DFT results

TASK predicts that a Ge vacancy near the interface of SiO2 on relaxed Si0.75Ge0.25(001) (distance into Si₀.₇₅Ge₀.₂₅ from interface 1: 7.9 Å, first coordination shell of 1 Ge and 3 Si) (remark: one site in one model; not converged with the cell's size; the same calculation in HSE06 missed its lab check) has a transition level above valence band of Si0.75Ge0.25 (-1/-2) of 0.69 eV.